Calculated properties

bare NiAl (110) substrate, surface Ni atom (bonded to 6 Al and 4 Ni, and to Si of the adsorbate; 0.1 Å below the adsorbate-free surface's top heavy atom) beside reacted SiHCl3 (split into Cl2HSi (on Ni) and Cl (on Al and Ni)), 1.08 nm⁻² coverage; RPBE ΔSCF on r2SCAN+rVV10 geometries (remark: its lab check passed, but had no case like this; other products may be lower); Ni 2p3/2 core-level binding energy (CLBE, Fermi-level reference, aligned to one measured peak) 853.49 eV; nickel 2p3/2 core-electron binding energy shift (ΔCEBE) from the same level in the substrate 0.62 eV
NiSi(010) (clean surface, Pnma indexing, b = shortest axis), surface Ni atom (bonded to 6 Si; 1.4 Å below the surface's top heavy atom; one of 4 alike); RPBE ΔSCF on r2SCAN+rVV10 geometries (remark: its lab check passed, but had no case like this; the thin slab distorts; the surface is metastable, as it has a lower form; its calibration, in a metal, may not carry over); Ni 2p3/2 core-level binding energy (CLBE, Fermi-level reference, aligned to one measured peak) 853.43 eV